[PBE+D3(BJ)] InGaSe2 (P-3m1, no. 164): energy of formation = -0.49 eV per atom
[PET-OMat-S (machine-learned potential)] Ta2Sn2S6TeSe (P3m1, no. 156) (remark: doubtful: it includes the strain energy of another functional's geometry): energy of formation = -0.55 eV per atom
[PBE+D3(BJ)] In2AlAs3 (P3m1, no. 156) (remark: doubtful: it includes the strain energy of another functional's geometry): energy of formation = -0.24 eV per atom
[PW91] potassium auride oxide (K3AuO) (Pm-3m, no. 221): energy of formation = -0.79 eV per atom
[DFT (PBE)] θ-tantalum nitride (P-6m2, no. 187) (remark: doubtful: it includes the strain energy of another functional's geometry): energy of formation = -1.12 eV per atom [experimental value: TaN (phase not stated): formation enthalpy = -252.3 kJ/mol (298 K)]
[r2SCAN+D3(BJ)] orthorhombic SiP (Cmc21): energy of formation = -0.17 eV per atom [experimental value: formation enthalpy = -61.9 kJ/mol (298 K)]
[r2SCAN+rVV10] TaGeC2 (P63mc, no. 186) (remark: doubtful: it includes the strain energy of another functional's geometry): energy of formation = 0.29 eV per atom
[SevenNet-0 (machine-learned potential)] Bi4O4TeSe (Cmmm, no. 65): energy of formation = -0.98 eV per atom
[PBE+D3(BJ)] ZrSSe (P63mc), sheet, 1 layer: energy of formation = -1.26 eV per atom
[DFT (PBEsol)] ilmenite-type zinc metastannate (R-3, no. 148): energy of formation = -1.61 eV per atom
[r2SCAN meta-GGA] niobium diselenide (NbSe2) (P63/mmc, no. 194), 2D form, 1-layer (remark: doubtful: it includes the strain energy of another functional's geometry): energy of formation = -0.97 eV per atom
[r2SCAN meta-GGA] Na2Ag3Cl5 (C2/m, no. 12) (remark: doubtful: it includes the strain energy of another functional's geometry): energy of formation = -1.21 eV per atom
[DFT-LDA] Sc3AlN4 (R-3m) (remark: doubtful: it includes the strain energy of another functional's geometry): energy of formation = -2.09 eV per atom
[DFT (PBEsol)] La5YTa2O14 (C2/m, no. 12): energy of formation = -3.45 eV per atom
[BLYP] RhPt (R-3m, no. 166) (remark: doubtful: it includes the strain energy of another functional's geometry): energy of formation = 0.04 eV per atom
[PET-OMAD-S (machine-learned potential)] KSn3P3 (Pnma): energy of formation = -0.20 eV per atom
[DFT (PBEsol)] NaLiTaNbO6 (R3) (remark: doubtful: it includes the strain energy of another functional's geometry): energy of formation = -2.62 eV per atom
[PW91] MgCdS2 (P3m1, no. 156) (remark: doubtful: it includes the strain energy of another functional's geometry): energy of formation = -1.08 eV per atom
[r2SCAN+D3(BJ)] SnPt2Se6 (P-3m1, no. 164): energy of formation = -0.44 eV per atom
[DFT-LDA] yttrium orthoaluminate (YAlO3) (R-3c, no. 167) (remark: doubtful: it includes the strain energy of another functional's geometry): energy of formation = -3.81 eV per atom [experimental value: YAlO3 (perovskite, Pnma): formation enthalpy = -1813.4 kJ/mol, or -3.7589 eV/atom (298 K)]
[PET-OMat-S (machine-learned potential)] BiTaNbGe2Sb (Imm2): energy of formation = -0.13 eV per atom
[DFT (PBEsol)] InGa2PAs2 (I-4m2, no. 119): energy of formation = -0.27 eV per atom
[SevenNet-0 (machine-learned potential)] SnSiO4 (I41md, no. 109): energy of formation = -2.02 eV per atom
[DFT (PBEsol)] Mg3ZnSe4 (R-3m, no. 166): energy of formation = -1.04 eV per atom
[DFT (PBEsol)] InGaO3 (R3c): energy of formation = -1.79 eV per atom
[r2SCAN meta-GGA] GaAl2PAs2 (Cm, no. 8): energy of formation = -0.60 eV per atom
[DFT (PBE)] Mg3Zn3SSe5 (Cm, no. 8): energy of formation = -0.97 eV per atom
[PET-OMat-S (machine-learned potential)] Ni2Pt2GeSi3 (Pm, no. 6): energy of formation = -0.50 eV per atom
[r2SCAN meta-GGA] PdPt3Al3Ge (P1, no. 1) (remark: doubtful: it includes the strain energy of another functional's geometry): energy of formation = -0.87 eV per atom
[PET-MAD-S 1.6+D3(BJ) (machine-learned potential)] BiSbTe3 (R3m, no. 160): energy of formation = -0.22 eV per atom
[r2SCAN meta-GGA] AgGaTe2 (I-42d): energy of formation = -0.34 eV per atom [experimental value: formation enthalpy = -140.2 kJ/mol, or -0.3633 eV/atom]
[DFT-LDA] K2Mg2SbAs (Imma, no. 74) (remark: doubtful: it includes the strain energy of another functional's geometry): energy of formation = -0.67 eV per atom